Formula; System; Method; Remark; Base-10 logarithm of the ZPE-inclusive rate prefactor in s⁻¹ at 25 °C; log10 rate coefficient (s⁻¹, molecule already at the bond, 400 °C); log10 of the reaction rate per bond in s⁻¹ at 400 °C, in equilibrium with the gas at 1 bar; Base-10 logarithm of the ZPE-inclusive rate prefactor in s⁻¹ at 400 °C; log10 rate coefficient (s⁻¹, molecule already at the bond, 900 °C); log10 of the reaction rate per bond in s⁻¹ at 900 °C, in equilibrium with the gas at 1 bar
Si36N22C28H54 model of a-SiCN:H at 39 at% H; reaction Si-CH3 + HF → Si-F + CH4 of one molecule with one Si-CH3 bond, representative scissile bond of 1.86 Å, attacked Si center bearing 3 N and 1 C, departing C bearing 3 H and 1 Si, angled 109°, 112° and 113° from that bond; transition-state theory on r2SCAN+rVV10; "not checked against measurements; the glass is a bond-switching model; no tunnelling or back reaction"; 14.1; -0.5; -4.2; 13.4; 5.2; 0.1